We ran PBE on the neutral point defect $\mathrm{Vac_{N}}$ in hexagonal Nb$_{3}$CN$_{2}$ in P$\bar{6}$m2 (24-atom cell) and found that its mean outward shift of the defect site's first shell of neighbours is 0.026 Å and its largest shift of a host atom is 0.026 Å.